Calculated properties

crystal & space group & theory & result \\
\hline
RhRu$_2$Sc$_3$Sn$_3$ & P$\bar{6}$2m & DFT-r2SCAN & principal component of the electric field gradient at the scandium site 1.68 ×10²¹ V/m²; asymmetry parameter η of the Sc EFG tensor 0.10; absolute value of eQV_zz/h at the scandium nucleus 8.93 MHz; Sc NQR frequency ν$_{NQR}$ (highest line) 1.91 MHz; principal component of the electric field gradient at the ruthenium site 9.76 ×10²¹ V/m²; asymmetry parameter η of the Ru EFG tensor 0.00 \\
In$_2$Se$_5$Sn & P1 & r2SCAN+rVV10 & principal component of the electric field gradient at the tin site 11.7 ×10²¹ V/m²; asymmetry parameter η of the Sn EFG tensor 0.70 \\
La$_6$Pt$_2$Sn & Immm & DFT-r2SCAN & plasma frequency ω$_p$ 1.97 eV; v$_F$,rms 2.27 ×10⁵ m/s; product of resistivity and mean free path 31.3 ×10⁻¹⁶ Ω m²; ħω_p,min 1.79 eV; ω$_p$,max 2.27 eV; resistivity–mean free path product along the best axis 25.2 ×10⁻¹⁶ Ω m² \\
Co$_2$Sc$_2$Sn & Cmmm & DFT-r2SCAN & ρλ product along the least favorable axis 40.4 ×10⁻¹⁶ Ω m²; degree of spin polarization of the current 35 % \\